Computed values

Cl substituting for Al at the coincidence interface of Al-terminated θ-CuAl2(001) with TiN(001) (area per solute 0.72 nm², supercell with 1:4 surface cells, rotation angle 0°, in-plane strains in TiN of 0.3% and 0.3%) was studied in r²SCAN (remark: not checked against measurements; an idealized interface, with no sites tried inside the TiN), where its free-surface segregation energy from a substitutional site in bulk CuAl2 (negative if bound) (solute on the TiN fracture surface) equals -2.87 eV.
Cl substituting for Al at the coincidence interface of Al-terminated θ-CuAl2(001) with O-terminated α-quartz SiO2(0001) (one solute atom per 1.08 nm², matched at 3:5 surface cells, rotated by 15°, SiO2 strained by 3.5% and -0.4%) was studied in r²SCAN (remark: not checked against measurements; an idealized interface, with no sites tried inside the SiO2; the partner has distorted; the fracture surfaces are metastable; the conductor would break within itself first; the bare oxygen-rich face may have a lower form), where its free-surface segregation energy from a substitutional site in bulk CuAl2 (negative if bound) (solute on the CuAl2 fracture surface) equals -3.32 eV.